{"formula": "Sc4SiPTe2", "sg": "P2/m", "xc": "DFT (r2SCAN)", "states at Fermi level with spin-orbit coupling [per eV per atom]": 0.33}